| Formula | Symmetry | System | Method | Remark | Result |
|---|---|---|---|---|---|
| gaseous RhBr⁻ | - | doublet, anion of: rhodium monobromide | ωB97X-D3(BJ) | - | zero-point energy correction 0.012 eV; harmonic vibrational frequency 202 cm^-1 |
| SiO2/Si(001) (model 2) | - | Si dangling bond (backed by three Si, a centre of the Pb family) near the interface, 1.2 Å into the Si from interface 2, total charge 0, reaction: Si-H + H′2 → Si-H′ + HH′ | DFT-r2SCAN | one path at one site in one model; the same calculation in HSE06 missed its lab check | reverse activation energy 2.50 eV |
| geminal-silanol-terminated α-quartz SiO2(0001) (9.7 OH nm⁻²) | - | etch step (*O)2SiF2 + CF2(g) → (*O)SiF2-CF2-*O (CF2 inserting into the Si-O back bond), computational cell spanning 1.44 nm² in the surface plane | RPBE//r2SCAN+rVV10 | not checked against measurements | reactant adsorption energy (negative if bound) -0.11 eV; E(product) − E(separated reactants) 0.52 eV; net energy change from non-interacting reactants to product at the preferred site among those tested 0.13 eV |
| clean monoclinic HfO2(-111) slab | - | F atom (bonded to 3 Hf of the surface) of reacted WF6 (split into F5W (on Hf and O) and F (on Hf)), θ = 0.76 nm⁻² | PBEsol ΔSCF on r2SCAN+rVV10 geometries | not checked against measurements; other products may be lower | F 1s binding energy minus that of F bonded to W in gaseous WF6 -2.77 eV |
| gas-phase reaction Ti(NHtBu)(OMe)3 → Ti(NH2)(OMe)3 + Me2C=CH2 | - | - | transition-state theory on ωB97M-V//PBE0-D3(BJ) | not checked against measurements | log10 of the high-pressure-limit rate constant in s⁻¹ at 200 °C -18.7; log10 of the high-pressure-limit rate constant in s⁻¹ at 300 °C -13.1; log10 of the high-pressure-limit rate constant in s⁻¹ at 400 °C -9.1 |
| Si | Fd-3m | ordered alloy with B on 1 of 8 Si sites, charge-neutral Si7B cell with P-43m symmetry, under [111] uniaxial tensile stress, remaining stresses zero | DFT-r2SCAN | - | lateral strain ε_lat parallel to [1-10] at 15% axial extension -2.5 %; lateral strain ε_lat parallel to [1-10] at 17.5% axial extension -2.6 %; lateral strain ε_lat parallel to [1-10] at 18.2% axial extension -2.6 %; lateral strain ε_lat parallel to [1-10] at 18.8% axial extension -2.7 %; lateral strain ε_lat parallel to [1-10] at 19.4% axial extension -2.7 % |
| amorphous In-Ga-Zn oxide (In:Ga:Zn = 1:1:2) | - | O atom (neighbours Zn at 1.90 Å (which has 3 O), Zn at 1.98 Å (4 O), Zn at 2.00 Å (4 O), In at 2.24 Å (6 O); 2.55 Å from the defect) at an O vacancy (charge +2; the missing O was bonded to 2 In and 2 Zn; nearest metals Zn at 2.1 Å, In at 2.1 Å, In at 2.5 Å, Zn at 2.7 Å and Zn at 3.3 Å), 1 eV broadening, energy scale calibrated to ZnO's measured peak | LAK with a full core hole on r2SCAN geometries | such values missed their lab check; a learned potential made the glass | rising-edge energy at 0.25 Mb in the O K-edge absorption spectrum 531.55 eV; centre of gravity of the oxygen K-edge X-ray absorption spectrum over 528–548 eV 538.63 eV; X-ray absorption peak energy Ep (O K edge, 1st of 3 peaks) 535.0 eV; absorption peak position E_peak at the O K edge (peak 2 of 3) 538.1 eV; O K-edge absorption peak energy (3rd of 3 peaks) 545.4 eV |
| the reaction SiHN(C(CH3)(NCH3))(CH3)* → SiN(C(CH3)(NCH3))(CH3)* + H* on Cu(111) | - | - | RPBE//rev-vdW-DF2 | - | transition-state energy relative to the adsorbed reactant 0.21 eV |
| In-Ga-Zn oxide (amorphous, 3:1:1 metal atomic ratio) | - | O atom (bonded to 2 In, 1 Ga and 1 Zn; 3.53 Å from the defect) at interstitial H (charge -1; as a hydroxyl; nearest metals In at 2.5 Å, In at 2.6 Å, In at 2.7 Å, Zn at 2.8 Å and In at 2.8 Å) | DFT-r2SCAN | not checked against measurements; a learned potential made the glass; metals trap two of the electrons, and in HSE06 such forms are almost never as stable as charge +1; includes a lasting rearrangement of the glass; without the cell's charged background, about 0.2 eV higher per unit of positive charge; with the core hole its sign may differ | initial-state ΔBE(O 1s) vs. the O mean in the defect-free film 0.38 eV; ΔEB(O 1s, initial state) with respect to the same site in the defect-free cell -0.09 eV |
| bare GaAs(110) | - | surface As atom (bonded to 3 Ga, and to Mo of the adsorbate; 0.3 Å below the adsorbate-free surface's top heavy atom) beside intact adsorbed MoO2Cl2, coverage 0.74 per nm² | r2SCAN+rVV10 | - | smallest bonded As–Ga distance 2.45 Å; As-Ga bond length (max) 2.47 Å; arsenic–molybdenum bond distance to the adsorbate 2.74 Å |
| free-standing (100) slab of nonpolar orthorhombic (Pbcn) Hf0.5Zr0.5O2 with 6 cation layers | - | clean film at a biaxial strain of -1.5%, Hf planes alternating with Zr planes, indexed to a 4.9 × 5.7 × 5.2 Å bulk cell | PBEsol on r2SCAN+rVV10 geometries | not checked against measurements; it may have no barrier to the lower form; only metastable | E_surf (mean of both faces, relative to the equally strained crystal) 1.93 J/m^2; excess energy over the strain-free bulk monoclinic polymorph (P21/c) 729.1 meV per cation; magnitude of the vacuum-level step across the film 0.39 eV |
| bare Ru(0001) | - | reaction MoO2Cl2 → MoO2Cl2* (between the inhibitors) at a full inhibitor layer of trimethoxy(propyl)silane (bound by Si(nPr)(OMe)3 → SiC6H15O3* + ½ H2; 1.9 per nm²), 1.57 nm² cell | optB88-vdW//r2SCAN+rVV10 | not checked against measurements; the inhibitors move aside, over an unknown barrier | ΔE_rxn (separated reactants → adsorbed products) -1.64 eV |